{"formula": "Tl4USe5", "sg": "I4/m, no. 87", "xc": "r²SCAN+rVV10 shifted to the HSE06 gap", "calculated absorption edge offset above Eg [eV]": 0.08, "direct absorption onset at α = 10 μm⁻¹ [eV]": 1.65, "α at 589 nm (direct transitions only) [per μm]": 19, "photovoltaic efficiency limit of a 0.5 μm film from direct optical transitions [%]": 29.2}
{"formula": "MnGeO2Br", "sg": "P2_1/m, no. 11", "xc": "r²SCAN+U+rVV10 shifted to the HSE06 gap", "calculated absorption edge offset above Eg [eV]": 0.17, "direct absorption onset at α = 10 μm⁻¹ [eV]": 1.73, "photovoltaic efficiency limit of a 0.5 μm film from direct optical transitions [%]": 25.3}
{"formula": "AgRuVO6", "sg": "C2/c, no. 15", "xc": "r²SCAN shifted to the HSE06 gap", "calculated absorption edge offset above Eg [eV]": 0.20, "direct absorption onset at α = 10 μm⁻¹ [eV]": 1.29, "α at 589 nm (direct transitions only) [per μm]": 37, "photovoltaic efficiency limit of a 0.5 μm film from direct optical transitions [%]": 26.2}
{"formula": "Mn2Fe3V(PO4)6", "sg": "R3", "xc": "r²SCAN+U shifted to the HSE06 gap", "calculated absorption edge offset above Eg [eV]": 0.06, "direct absorption onset at α = 10 μm⁻¹ [eV]": 2.70, "α at 589 nm (direct transitions only) [per μm]": 1.2, "photovoltaic efficiency limit of a 0.5 μm film from direct optical transitions [%]": 21.0}
{"formula": "Ba4BiTe2Cl", "sg": "I4/mmm, no. 139", "xc": "r²SCAN+rVV10 shifted to the HSE06 gap", "calculated absorption edge offset above Eg [eV]": 0.06, "direct absorption onset at α = 10 μm⁻¹ [eV]": 2.20, "α at 589 nm (direct transitions only) [per μm]": 9.1, "photovoltaic efficiency limit of a 0.5 μm film from direct optical transitions [%]": 28.8}
{"formula": "CsYP2Se7", "sg": "C2, no. 5", "xc": "r²SCAN+rVV10 shifted to the HSE06 gap", "calculated absorption edge offset above Eg [eV]": 0.36, "direct absorption onset at α = 10 μm⁻¹ [eV]": 2.88, "α at 589 nm (direct transitions only) [per μm]": 0.00, "photovoltaic efficiency limit of a 0.5 μm film from direct optical transitions [%]": 12.1}
{"formula": "K2MgUS4", "sg": "P2/m, no. 10", "xc": "r²SCAN+rVV10 shifted to the HSE06 gap", "calculated absorption edge offset above Eg [eV]": 0.25, "direct absorption onset at α = 10 μm⁻¹ [eV]": 2.91, "α at 589 nm (direct transitions only) [per μm]": 0.00, "photovoltaic efficiency limit of a 0.5 μm film from direct optical transitions [%]": 9.2}
{"formula": "K2PtSeS", "sg": "Imm2, no. 44", "xc": "r²SCAN+rVV10 shifted to the HSE06 gap", "calculated absorption edge offset above Eg [eV]": 0.81, "direct absorption onset at α = 10 μm⁻¹ [eV]": 3.28, "α at 589 nm (direct transitions only) [per μm]": 0.00, "photovoltaic efficiency limit of a 0.5 μm film from direct optical transitions [%]": 3.8}
{"formula": "LiTlCdTe2", "sg": "C2/m, no. 12", "xc": "r²SCAN+rVV10 shifted to the HSE06 gap", "calculated absorption edge offset above Eg [eV]": 0.14, "direct absorption onset at α = 10 μm⁻¹ [eV]": 2.52, "α at 589 nm (direct transitions only) [per μm]": 0.23, "photovoltaic efficiency limit of a 0.5 μm film from direct optical transitions [%]": 17.8}
{"formula": "Na3MnTi2S6", "sg": "P-1, no. 2", "xc": "r²SCAN shifted to the HSE06 gap", "calculated absorption edge offset above Eg [eV]": 0.21, "direct absorption onset at α = 10 μm⁻¹ [eV]": 1.61, "α at 589 nm (direct transitions only) [per μm]": 22, "photovoltaic efficiency limit of a 0.5 μm film from direct optical transitions [%]": 28.1}
{"formula": "AgBiS2", "sg": "R-3m, no. 166", "xc": "r²SCAN shifted to the HSE06 gap", "calculated absorption edge offset above Eg [eV]": 0.74, "direct absorption onset at α = 10 μm⁻¹ [eV]": 2.22, "α at 589 nm (direct transitions only) [per μm]": 2.1, "photovoltaic efficiency limit of a 0.5 μm film from direct optical transitions [%]": 12.6}
{"formula": "Ca2PtIrO6", "sg": "C2/m, no. 12", "xc": "r²SCAN shifted to the HSE06 gap", "calculated absorption edge offset above Eg [eV]": 0.19, "direct absorption onset at α = 10 μm⁻¹ [eV]": 2.31, "α at 589 nm (direct transitions only) [per μm]": 0.60, "photovoltaic efficiency limit of a 0.5 μm film from direct optical transitions [%]": 20.1}
{"formula": "Rb2PbCd2Se4", "sg": "C2/m, no. 12", "xc": "r²SCAN shifted to the HSE06 gap + SOC", "calculated absorption edge offset above Eg [eV]": 0.34, "direct absorption onset at α = 10 μm⁻¹ [eV]": 2.73, "α at 589 nm (direct transitions only) [per μm]": 0.00, "photovoltaic efficiency limit of a 0.5 μm film from direct optical transitions [%]": 13.0}
{"formula": "Pb2OsO5(OH)", "sg": "Cm, no. 8", "xc": "r²SCAN shifted to the HSE06 gap", "calculated absorption edge offset above Eg [eV]": 0.14, "direct absorption onset at α = 10 μm⁻¹ [eV]": 1.46, "α at 589 nm (direct transitions only) [per μm]": 23, "photovoltaic efficiency limit of a 0.5 μm film from direct optical transitions [%]": 28.7}
{"formula": "BiCr2TaO8", "sg": "Cmmm, no. 65", "xc": "r²SCAN+U shifted to the HSE06 gap", "calculated absorption edge offset above Eg [eV]": 0.31, "direct absorption onset at α = 10 μm⁻¹ [eV]": 2.40, "α at 589 nm (direct transitions only) [per μm]": 2.9, "photovoltaic efficiency limit of a 0.5 μm film from direct optical transitions [%]": 22.6}
{"formula": "(CH3NH3)2KRuBr6", "sg": "P-3m1, no. 164", "xc": "r²SCAN+rVV10 shifted to the HSE06 gap", "calculated absorption edge offset above Eg [eV]": 0.13, "direct absorption onset at α = 10 μm⁻¹ [eV]": 2.30, "α at 589 nm (direct transitions only) [per μm]": 1.4, "photovoltaic efficiency limit of a 0.5 μm film from direct optical transitions [%]": 9.1}
{"formula": "K4ZnBi2", "sg": "C222_1, no. 20", "xc": "r²SCAN shifted to the HSE06 gap + SOC", "calculated absorption edge offset above Eg [eV]": 0.54, "direct absorption onset at α = 10 μm⁻¹ [eV]": 1.71, "α at 589 nm (direct transitions only) [per μm]": 21, "photovoltaic efficiency limit of a 0.5 μm film from direct optical transitions [%]": 13.7}
{"formula": "CsKFe4S6", "sg": "Amm2, no. 38", "xc": "r²SCAN shifted to the HSE06 gap", "calculated absorption edge offset above Eg [eV]": 0.05, "direct absorption onset at α = 10 μm⁻¹ [eV]": 2.58, "α at 589 nm (direct transitions only) [per μm]": 0.00, "photovoltaic efficiency limit of a 0.5 μm film from direct optical transitions [%]": 12.4}
{"formula": "In2VF4", "sg": "I4/mmm", "xc": "r²SCAN+U shifted to the HSE06 gap", "calculated absorption edge offset above Eg [eV]": 0.55, "direct absorption onset at α = 10 μm⁻¹ [eV]": 3.80, "α at 589 nm (direct transitions only) [per μm]": 1.4, "photovoltaic efficiency limit of a 0.5 μm film from direct optical transitions [%]": 19.6}
{"formula": "InTe", "sg": "R3m, no. 160", "xc": "r²SCAN+rVV10 shifted to the HSE06 gap", "calculated absorption edge offset above Eg [eV]": 0.25, "direct absorption onset at α = 10 μm⁻¹ [eV]": 2.63, "α at 589 nm (direct transitions only) [per μm]": 2.5, "photovoltaic efficiency limit of a 0.5 μm film from direct optical transitions [%]": 24.0}
{"formula": "Li4SmTm3Te8", "sg": "R-3m, no. 166", "xc": "r²SCAN+rVV10 shifted to the HSE06 gap", "remark": "4f levels left out", "calculated absorption edge offset above Eg [eV]": 1.21, "direct absorption onset at α = 10 μm⁻¹ [eV]": 2.89, "α at 589 nm (direct transitions only) [per μm]": 0.18, "photovoltaic efficiency limit of a 0.5 μm film from direct optical transitions [%]": 8.2}
{"formula": "Rb2Li2NpSe4", "sg": "C2/m", "xc": "r²SCAN+rVV10 shifted to the HSE06 gap", "calculated absorption edge offset above Eg [eV]": 0.14, "direct absorption onset at α = 10 μm⁻¹ [eV]": 3.00, "α at 589 nm (direct transitions only) [per μm]": 0.00, "photovoltaic efficiency limit of a 0.5 μm film from direct optical transitions [%]": 12.7}
{"formula": "CsKMg2As2", "sg": "P4mm", "xc": "r²SCAN+rVV10 shifted to the HSE06 gap", "calculated absorption edge offset above Eg [eV]": 0.14, "direct absorption onset at α = 10 μm⁻¹ [eV]": 2.90, "α at 589 nm (direct transitions only) [per μm]": 2.1, "photovoltaic efficiency limit of a 0.5 μm film from direct optical transitions [%]": 21.1}
{"formula": "RbCe2CuS4", "sg": "Cmcm, no. 63", "xc": "r²SCAN+rVV10 shifted to the HSE06 gap", "calculated absorption edge offset above Eg [eV]": 0.40, "direct absorption onset at α = 10 μm⁻¹ [eV]": 4.10, "α at 589 nm (direct transitions only) [per μm]": 0.77, "photovoltaic efficiency limit of a 0.5 μm film from direct optical transitions [%]": 14.2}